{"formula": "Pb5 Se4 Te1(1 0 0) surface", "sg": "Immm, no. 71", "case": "d_slab = 8.7 Å", "xc": "HSE", "CBM depth below vacuum [eV]": 3.43}
{"formula": "9M-barium iridium trioxide", "case": "lead replacing iridium (site 4 of 4), 1 of 6 replaced", "xc": "HSE", "net spin magnetization integrated over the cell [μ_B]": 3, "maximum spin magnetic moment on a single atom [μ_B]": 0.769}
{"formula": "diindium trisulfide (In₂S₃)", "sg": "Imm2, no. 44", "case": "(1 0 0) slab, d_slab = 11.8 Å", "xc": "HISS", "CBM depth below vacuum [eV]": 4.29}
{"formula": "Co1 Cu4 Ni1", "sg": "P3m1, no. 156", "xc": "PET-OMat-S (machine-learned potential)", "frequency of the lowest Γ-point optical mode (negative values denote imaginary frequencies) [cm^-1]": 58.58}
{"formula": "Ga5AlP4Sb2", "sg": "Pmm2", "xc": "LDA", "calculated largest eigenvalue gap in the neighborhood of the Fermi level [eV]": 0.306, "calculated gap between the highest occupied and lowest unoccupied levels [eV]": 0.306}
{"formula": "Ni3 Pd1(112̄0) surface", "sg": "R3̄m, no. 166", "case": "d_slab = 5.1 Å", "xc": "vdW-DF2", "E_vac − EF [eV]": 5.05}
{"formula": "Ga3 Rh4 Sc1", "sg": "R3̄m, no. 166", "case": "nickel replacing rhodium (8-fold site), 1 of 16 replaced", "xc": "GGA-PBEsol", "ΔE_sub [eV]": 0.92}
{"formula": "RbTlS", "sg": "R3m", "xc": "HSE", "calculated largest eigenvalue gap in the neighborhood of the Fermi level [eV]": 2.117, "calculated gap between the highest occupied and lowest unoccupied levels [eV]": 2.117}